First-principles data

r²SCAN run on rhombohedral beryllium sulfide (R3m), for T = 300 K finished: median MFP of heat-carrying phonons = 190 nm, median group velocity of heat-carrying phonons = 4.8 km s⁻¹, thermal-conductivity-weighted median phonon lifetime = 36 ps
r²SCAN run on monoclinic CuTi2O5 (C2/c), for T = 300 K finished: median MFP of heat-carrying phonons = 20 nm, median group velocity of heat-carrying phonons = 3.5 km s⁻¹, thermal-conductivity-weighted median phonon lifetime = 5.0 ps
r²SCAN run on TiPd4Al5 (P4/mmm), at 600 K finished: median MFP of heat-carrying phonons = 3.8 nm, median group velocity of heat-carrying phonons = 2.0 km s⁻¹, thermal-conductivity-weighted median phonon lifetime = 2.3 ps
r²SCAN+U run on rhombohedral Sr3Ni2O6 (R-3c), for T = 300 K finished: median MFP of heat-carrying phonons = 36 nm, median group velocity of heat-carrying phonons = 3.4 km s⁻¹, thermal-conductivity-weighted median phonon lifetime = 9.6 ps
r²SCAN run on monoclinic Ba2Cu2P2Te2O13 (C2/c), for T = 300 K finished: median MFP of heat-carrying phonons = 8.0 nm, median group velocity of heat-carrying phonons = 2.0 km s⁻¹, thermal-conductivity-weighted median phonon lifetime = 3.9 ps
r²SCAN run on K2Ti4O9 (C2/m), at 600 K finished: median MFP of heat-carrying phonons = 1.5 nm, median group velocity of heat-carrying phonons = 2.7 km s⁻¹, thermal-conductivity-weighted median phonon lifetime = 0.83 ps
r²SCAN run on orthorhombic Tm(SeO3)Cl (Pnma), for T = 300 K finished: median MFP of heat-carrying phonons = 21 nm, median group velocity of heat-carrying phonons = 2.1 km s⁻¹, thermal-conductivity-weighted median phonon lifetime = 7.8 ps
r²SCAN run on trigonal BNGS (P321), for T = 300 K finished: median MFP of heat-carrying phonons = 35 nm, median group velocity of heat-carrying phonons = 2.6 km s⁻¹, thermal-conductivity-weighted median phonon lifetime = 13 ps
r²SCAN run on triclinic MnGa2SeS3 (P1), for T = 300 K finished: median MFP of heat-carrying phonons = 110 nm, median group velocity of heat-carrying phonons = 2.5 km s⁻¹, thermal-conductivity-weighted median phonon lifetime = 44 ps
r²SCAN+U run on CaV2O(PO4)2 (Pnma), at 600 K finished: median MFP of heat-carrying phonons = 1.5 nm, median group velocity of heat-carrying phonons = 2.5 km s⁻¹, thermal-conductivity-weighted median phonon lifetime = 0.63 ps
r²SCAN run on huntite-type yttrium gallium borate, for T = 600 K finished: median MFP of heat-carrying phonons = 4.6 nm, median group velocity of heat-carrying phonons = 3.1 km s⁻¹, thermal-conductivity-weighted median phonon lifetime = 1.3 ps
r²SCAN run on YGaIrO6 (P-31c), at 600 K finished: median MFP of heat-carrying phonons = 18 nm, median group velocity of heat-carrying phonons = 2.8 km s⁻¹, thermal-conductivity-weighted median phonon lifetime = 6.0 ps
r²SCAN run on Li3GdP2 (P-3m1), at 600 K finished: median MFP of heat-carrying phonons = 17 nm, median group velocity of heat-carrying phonons = 3.0 km s⁻¹, thermal-conductivity-weighted median phonon lifetime = 5.1 ps
r²SCAN+U run on rhombohedral Ni2FePdO6 (R3), for T = 600 K finished: median MFP of heat-carrying phonons = 25 nm, median group velocity of heat-carrying phonons = 3.5 km s⁻¹, thermal-conductivity-weighted median phonon lifetime = 6.4 ps
r²SCAN+U run on Fe2Pt2O7 (Fd-3m), at 600 K finished: median MFP of heat-carrying phonons = 31 nm, median group velocity of heat-carrying phonons = 3.7 km s⁻¹, thermal-conductivity-weighted median phonon lifetime = 7.8 ps
r²SCAN run on Mo2Ga2C (P63/mmc), at 600 K finished: median MFP of heat-carrying phonons = 9.1 nm, median group velocity of heat-carrying phonons = 2.6 km s⁻¹, thermal-conductivity-weighted median phonon lifetime = 3.8 ps
r²SCAN run on orthorhombic SrLaAl3O7 (Cmm2), for T = 600 K finished: median MFP of heat-carrying phonons = 13 nm, median group velocity of heat-carrying phonons = 3.0 km s⁻¹, thermal-conductivity-weighted median phonon lifetime = 3.4 ps
r²SCAN run on cubic DyPtSb (F-43m), for T = 600 K finished: median MFP of heat-carrying phonons = 13 nm, median group velocity of heat-carrying phonons = 1.8 km s⁻¹, thermal-conductivity-weighted median phonon lifetime = 5.9 ps
r²SCAN+U run on MnGeTeO6 (P-31c), at 300 K finished: median MFP of heat-carrying phonons = 42 nm, median group velocity of heat-carrying phonons = 3.4 km s⁻¹, thermal-conductivity-weighted median phonon lifetime = 12 ps
r²SCAN run on Ca2ZnP2 (Cmc21), at 300 K finished: median MFP of heat-carrying phonons = 32 nm, median group velocity of heat-carrying phonons = 3.1 km s⁻¹, thermal-conductivity-weighted median phonon lifetime = 8.2 ps
r²SCAN+rVV10 run on cubic Zn3BeTe4 (P-43m), for T = 300 K finished: median MFP of heat-carrying phonons = 280 nm, median group velocity of heat-carrying phonons = 2.1 km s⁻¹, thermal-conductivity-weighted median phonon lifetime = 140 ps
r²SCAN run on tetragonal Mg2SnSiN4 (I-42m), for T = 600 K finished: median MFP of heat-carrying phonons = 67 nm, median group velocity of heat-carrying phonons = 4.2 km s⁻¹, thermal-conductivity-weighted median phonon lifetime = 13 ps
r²SCAN+U run on tetragonal MgNi2O4 (I4_1/amd), for T = 300 K finished: median MFP of heat-carrying phonons = 78 nm, median group velocity of heat-carrying phonons = 4.0 km s⁻¹, thermal-conductivity-weighted median phonon lifetime = 17 ps
r²SCAN run on gamma-tellurium dioxide, for T = 600 K finished: median MFP of heat-carrying phonons = 10 nm, median group velocity of heat-carrying phonons = 2.1 km s⁻¹, thermal-conductivity-weighted median phonon lifetime = 4.9 ps
r²SCAN+rVV10 run on SrCa8As6 (R-3), at 300 K finished: median MFP of heat-carrying phonons = 24 nm, median group velocity of heat-carrying phonons = 2.9 km s⁻¹, thermal-conductivity-weighted median phonon lifetime = 6.9 ps
r²SCAN+U run on hexagonal MnScO3 (P6_3cm), for T = 600 K finished: median MFP of heat-carrying phonons = 21 nm, median group velocity of heat-carrying phonons = 4.4 km s⁻¹, thermal-conductivity-weighted median phonon lifetime = 3.2 ps
r²SCAN run on trigonal Mg2ZnSb2 (P3m1), for T = 300 K finished: median MFP of heat-carrying phonons = 8.3 nm, median group velocity of heat-carrying phonons = 2.0 km s⁻¹, thermal-conductivity-weighted median phonon lifetime = 3.8 ps
r²SCAN run on HP2-silicon disulfide (P2_1/c), for T = 300 K finished: median MFP of heat-carrying phonons = 37 nm, median group velocity of heat-carrying phonons = 2.2 km s⁻¹, thermal-conductivity-weighted median phonon lifetime = 15 ps
r²SCAN+rVV10 run on monoclinic RbNbOBr4 (C2), for T = 300 K finished: median MFP of heat-carrying phonons = 5.9 nm, median group velocity of heat-carrying phonons = 1.8 km s⁻¹, thermal-conductivity-weighted median phonon lifetime = 2.7 ps
r²SCAN+U run on NiIrTeO6 (P-31c), at 600 K finished: median MFP of heat-carrying phonons = 20 nm, median group velocity of heat-carrying phonons = 2.9 km s⁻¹, thermal-conductivity-weighted median phonon lifetime = 6.0 ps
r²SCAN run on NaGaGe2O6 pyroxene, for T = 600 K finished: median MFP of heat-carrying phonons = 7.2 nm, median group velocity of heat-carrying phonons = 3.2 km s⁻¹, thermal-conductivity-weighted median phonon lifetime = 2.1 ps
r²SCAN run on rhombohedral AuInO2 (R-3m), for T = 300 K finished: median MFP of heat-carrying phonons = 87 nm, median group velocity of heat-carrying phonons = 2.3 km s⁻¹, thermal-conductivity-weighted median phonon lifetime = 35 ps